[HSE06//r2SCAN+rVV10] InP(110) slab with 0.7 HBr per nm² adsorbed on its originally bare surface, 1.47 nm² cell (remark: r2SCAN+rVV10 missed its lab check on level shifts): valence band edge of the top half of the slab, referenced to the vacuum level = -5.91 eV, lowest empty level of the top half of the slab, measured from vacuum = -4.08 eV
[r2SCAN+rVV10] initially bare Si0.5Ge0.5(100), with buckled dimers (p(2×2)), after adsorbing 4.9 HF per nm², 1.23 nm² cell (remark: a rebuilt layer, which a real surface needn't reach; one random arrangement of the alloy; this method missed its lab check on level shifts): valence band edge of the top half of the slab, referenced to the vacuum level = -5.82 eV, lowest empty level of the top half of the slab, measured from vacuum = -4.25 eV
[r2SCAN+rVV10] β-Si3N4(10-10) after N → 3 Cl substitution at 4.5 sites/nm² on the clean surface, 1.32 nm² cell (remark: a rebuilt layer, which a real surface needn't reach): valence band edge of the top half of the slab, referenced to the vacuum level = -7.27 eV, lowest empty level of the top half of the slab, measured from vacuum = -2.41 eV
[HSE06//r2SCAN+rVV10] 4H-SiC(0001), with one H on each top Si atom, after adsorbing 1.0 O per nm², 0.98 nm² cell (remark: on the hexagonally stacked one of this polytype's two terraces; r2SCAN+rVV10 missed its lab check on level shifts): valence band edge of the top half of the slab, referenced to the vacuum level = -6.67 eV, lowest empty level of the top half of the slab, measured from vacuum = -3.00 eV
[r2SCAN+rVV10] initially bare amorphous Al2O3 surface after substitution of 2 Cl for each of 0.9 O atoms per nm², 1.11 nm² cell (remark: a rebuilt layer, which a real surface needn't reach; one patch of a glass that a learned potential made): valence band edge of the top half of the slab, referenced to the vacuum level = -7.89 eV, lowest empty level of the top half of the slab, measured from vacuum = -3.45 eV
[r2SCAN+rVV10] GaN (0001) face bearing H2O on one in four first-layer Ga atoms and OH on all the others, once Cl has displaced 1.0 OH/nm², 1.05 nm² cell (remark: the polar slab has an unscreened field; the starting surface has a lower form): valence band edge of the top half of the slab, referenced to the vacuum level = -6.67 eV, lowest empty level of the top half of the slab, measured from vacuum = -3.18 eV
[HSE06//r2SCAN+rVV10] a rearranged form of bare monoclinic HfO2(001), 1.05 nm² cell: valence band edge of the top half of the slab, referenced to the vacuum level = -8.83 eV, lowest empty level of the top half of the slab, measured from vacuum = -2.92 eV
[HSE06//r2SCAN+rVV10] initially bare anatase TiO2(101), after replacing 3.4 O per nm² by S, 1.16 nm² cell: valence band edge of the top half of the slab, referenced to the vacuum level = -7.35 eV, lowest empty level of the top half of the slab, measured from vacuum = -5.18 eV
[HSE06//r2SCAN+rVV10] hydroxylated monoclinic ZrO2(-111), with 4.5 bridging OH per nm², after replacing 4.5 OH per nm² by Cl, 1.33 nm² cell: valence band edge of the top half of the slab, referenced to the vacuum level = -8.24 eV, lowest empty level of the top half of the slab, measured from vacuum = -3.32 eV
[r2SCAN+rVV10] reconstructed, initially clean β-Ga2O3(010) slab with 2 F substituted for each of 5.1 O atoms per nm², 1.37 nm² cell (remark: a rebuilt layer, which a real surface needn't reach): valence band edge of the top half of the slab, referenced to the vacuum level = -8.56 eV, lowest empty level of the top half of the slab, measured from vacuum = -4.37 eV
[r2SCAN+rVV10] (0001) face of low quartz (SiO2), initially adsorbate-free and closed by Si–O–Si linkages, with HCl adsorbed to an areal density of 0.7 nm⁻², 1.44 nm² cell (remark: a rebuilt layer, which a real surface needn't reach): valence band edge of the top half of the slab, referenced to the vacuum level = -8.47 eV, lowest empty level of the top half of the slab, measured from vacuum = -2.15 eV
[HSE06//r2SCAN+rVV10] AlN(10-10), with one NH2 on each top Al and one H on each top N, after adsorbing 6.5 HCl per nm², 0.93 nm² cell: valence band edge of the top half of the slab, referenced to the vacuum level = -6.45 eV, lowest empty level of the top half of the slab, measured from vacuum = -1.11 eV